Calculated properties

- wurtzite AlN with Be on 16.7% of the cation sites and Hf on 16.7% of the cation sites, stress-free, one quasi-random Al32Be8Hf8N48 cell, single domain: r2SCAN (remark: the same calculation in r2SCAN+rVV10 missed its lab check) d33 13.9 pm/V, d31 -5.0 pm/V, d15 -0.8 pm/V, effective piezoelectric coefficient d33,f of a clamped film along c 9.06 pm/V
- wurtzite AlN with Ge on 6.25% of the cation sites and compensating vacancies on 2.08% of the cation sites, stress-free, one quasi-random Al44Ge3N48 cell, single domain: HSE06 (remark: the same calculation in r2SCAN+rVV10 missed its lab check) d33 5.8 pm/V, d31 -2.4 pm/V, d15 -2.7 pm/V, effective piezoelectric coefficient d33,f of a clamped film along c 4.38 pm/V